monoclinic Rb4Pd3Ni3S8 (space group C2, no. 5) ((001) biaxial strain, ε = +1%) was studied in PBEsol, where its calculated electronic band gap equals 0.79 eV.